Calculated properties

hexagonal NTi in P6$_{3}$/mmc, #194
functional: revTPSS
remark: doubtful: it includes the strain energy of another functional's geometry
enthalpy of formation: -1.7 eV atom⁻¹
measured: NTi (osbornite, Fm-3m): formation enthalpy = -337.6 kJ/mol (298 K)

HfTiSe2Te2 in P2/m
functional: PBEsol
enthalpy of formation: -1.0 eV atom⁻¹

cubic Ge$_{3}$N$_{4}$ in I$\bar{4}$3d, #220
functional: PET-MAD-S 1.6 (machine-learned potential)
enthalpy of formation: -0.1 eV atom⁻¹
measured: Ge3N4 (phase not stated): formation enthalpy = -67 kJ/mol, or -0.099 eV/atom (298 K)

tetragonal Ca$_{2}$O$_{6}$VZr in P4/mmm, #123
functional: PBEsol
enthalpy of formation: -2.9 eV atom⁻¹

monoclinic AgP$_{2}$Se$_{6}$V in C2, #5
functional: RPBE
remark: doubtful: it includes the strain energy of another functional's geometry
enthalpy of formation: -0.2 eV atom⁻¹

trigonal Hf$_{2}$N$_{3}$Nb in P$\bar{3}$m1, #164
functional: PET-OMat-S (machine-learned potential)
enthalpy of formation: -1.5 eV atom⁻¹

Ge8S2Se3Te3 in Pmm2
functional: SevenNet-0 (machine-learned potential)
enthalpy of formation: -0.2 eV atom⁻¹

monoclinic Bi$_{2}$O$_{8}$WZr in C2, #5
functional: PBE
remark: doubtful: it includes the strain energy of another functional's geometry
enthalpy of formation: -2.0 eV atom⁻¹

orthorhombic Al$_{2}$LaO$_{6}$Y in Imm2, #44
functional: rSCAN
remark: doubtful: it includes the strain energy of another functional's geometry
enthalpy of formation: -3.7 eV atom⁻¹

rhombohedral Au$_{2}$Br$_{3}$ in R$\bar{3}$c, #167
functional: PBE+D4
remark: doubtful: it includes the strain energy of another functional's geometry
enthalpy of formation: -0.1 eV atom⁻¹

trigonal AlAs$_{2}$In$_{2}$Sb in P3m1, #156
functional: PET-OMAD-S (machine-learned potential)
enthalpy of formation: -0.2 eV atom⁻¹

tetragonal BiO$_{6}$Pb$_{2}$Sc in P4/mmm, #123
functional: RPBE
enthalpy of formation: -1.4 eV atom⁻¹